Calculated properties

Calculations on VCoSi in No. 216 with r2SCAN yield a minimum Co–Si interatomic distance of 2.33 Å and a minimum V–Co interatomic distance of 2.33 Å.